crystal; symmetry; theory; remark; result
Ni7As2Te; I4/mmm; r2SCAN meta-GGA; -; computed bandgap energy 0.0 eV
Ca4Ag5Si3; Cm; r2SCAN meta-GGA; -; "n(Ag 4d) per atom summed over filled states 9.8; band center ε_4d − EF of occupied Ag states -5.35 eV; n(Si 3p) per atom summed over filled states 3.7; band center ε_3p − EF of occupied Si states -2.67 eV"
La2Bi2OS4F; P-4m2; r2SCAN meta-GGA; -; "average QTAIM atomic volume of La 19.3 Å^3; average QTAIM atomic volume of Bi 23.9 Å^3; average QTAIM atomic volume of O 13.5 Å^3; average QTAIM atomic volume of S 27.4 Å^3; average QTAIM atomic volume of F 11.2 Å^3"
K2Pb3Br8; C2/m; r2SCAN+rVV10; -; E_form -1.3 eV per atom
Ba2Mg15Ag2; R-3m; r2SCAN meta-GGA; -; "Vzz(Ag) 1.89 ×10²¹ V/m²; η of the EFG at Ag 0.00"
Ca6Rh2N; P2_1/c; r2SCAN meta-GGA; -; mean atomic volume 25 Å³ per atom
YCu2GaAl; P4/nmm; r2SCAN meta-GGA; -; "elastic modulus c11 166 GPa; elastic modulus c12 56.7 GPa; elastic modulus c13 89.4 GPa; elastic modulus c33 139 GPa; elastic modulus c44 52.0 GPa; elastic modulus c66 47.7 GPa"
TlCuO; I-4m2; HSE06 hybrid DFT; -; computed bandgap energy 1.5 eV
KHgScBr6; P-31c; r2SCAN+rVV10; -; "modulus of the scandium nuclear quadrupole coupling e²Qq/h 1.76 MHz; highest NQR transition frequency for Sc 0.377 MHz; Vzz(Br) -15.7 ×10²¹ V/m²; η of the EFG at Br 0.59; modulus of the bromine nuclear quadrupole coupling e²Qq/h 117 MHz; highest NQR transition frequency for Br 61.8 MHz"
Fe2SnCl8; C2/m; r2SCAN+U+rVV10; -; "electron m* at 2° relative to the c axis 4.1 m_0; conduction-band effective mass along b 33 m_0"
NbIrZn; P-62m; r2SCAN meta-GGA; metallic, and in good metals electrons carry most of the heat; "ratio of bulk modulus to shear modulus 2.90; longitudinal wave velocity 5.02 km s⁻¹; shear sound velocity 2.44 km s⁻¹; average acoustic velocity 2.74 km s⁻¹; Debye temperature TD 330 K; minimum lattice thermal conductivity κ_min 0.90 W/(m·K)"
Na2Mg(SO3)2·2H2O; P-1; r2SCAN+rVV10; -; "electron effective mass along an axis tilted 6 degrees from [1−11] 0.84 m_0; electron effective mass along an axis tilted 7 degrees from [1−1−1] 1.0 m_0; me* at 32° from the (100) plane normal 3.1 m_0"
Li3TlIn2O6; C2/m; r2SCAN meta-GGA; -; "conduction-band effective mass along b 0.34 m_0; effective mass of electrons at an angle of 7° to the crystallographic a axis 0.35 m_0; effective electron mass at 7° to the ab-plane normal 0.41 m_0"
MgPd4Pt2; C2/m; r2SCAN meta-GGA; -; product of resistivity and electron mean free path along the least favourable axis 15.9 ×10⁻¹⁶ Ω m²
BiMg2InO6; R3; r2SCAN with spin–orbit coupling; -; "SOC-induced valence-band spin splitting 9 meV; conduction-electron spin splitting 0.00 meV"
manganese metasilicate; P2_1/c; r2SCAN+U shifted to the HSE06 gap; -; "lowest photon energy with direct absorption coefficient α_dir ≥ 1 μm⁻¹ 5.28 eV; computed E_onset − Eg 1.02 eV; lowest photon energy with direct absorption coefficient α_dir ≥ 10 μm⁻¹ 7.05 eV; direct absorption coefficient at 589 nm 0.00 per μm; ideal solar cell efficiency for a 0.5 μm thick absorber with direct absorption only 0.0 %"